When aluminum on the zinc site (next to 3 Pt and 5 Zn) in Ca3Pt4Zn7 (P-1) (1/14 substitution) is calculated with r2SCAN+SOC (remark: doubtful: it includes the strain energy of another functional's geometry), the ΔE_sub is -0.5 eV.

We ran r2SCAN+D3(BJ) on palladium on the magnesium site in chalcopyrite MgSiAs2 (1/16 substitution) and found that its ΔE_sub is 1.8 eV.